Simulation summary

crystal & case & method & remark & mean initial-state O 1s binding-energy shift (relative to the mean line inside the amorphous HfO2) [eV] & lowest initial-state O 1s binding-energy shift (relative to the mean line inside the amorphous HfO2) [eV] & highest initial-state O 1s binding-energy shift (relative to the mean line inside the amorphous HfO2) [eV] \\
\hline
HfO$_2$/GaN(0001) & model's 39 O atoms bonded to three Hf in the amorphous HfO2 in a stack & PBEsol on HSE06 geometries & atoms' shifts narrowly missed their lab check; one small model of the interface & -0.06 & -0.63 & 0.48 \\